[hybrid DFT (HSE06)] monoclinic Co2Ni3Al2 (C2/m), (100) face, t_film = 3.7 Å (remark: doubtful: it includes the strain energy of another functional's geometry): γ_surf = 1.98 J/m^2
[r²SCAN+D4] Cs2ThI6 (P-3m1), (0001) surface, 6.8 Å film: γ_surf = 0.08 J/m^2
[DFT (PBEsol)] Ca3Pd2Ag (P4/mmm), (110) surface, 7.5 Å film: γ_surf = 0.78 J/m^2
[DFT (r2SCAN)] rhombohedral ScSnO2 (R-3m), (11-20) face, t_film = 4.8 Å: γ_surf = 1.29 J/m^2